Simulation summary

thermal ALD of Rh on Rh(111) from Rh(EtCp)(CO)2, then H2O, doses: 10 Pa for 2 s then 100 Pa for 10 s, with 5 s purges / a mean-field microkinetic model on optB88-vdW//rev-vdW-DF2 (worse than guessing on published processes) (remark: this model missed its lab check; the model has no sink for the precursor's carbon, so any that stays limits growth; self-limited growth, with solid C favoured) / net Rh growth per cycle at 300 °C: 2.6 atoms/nm²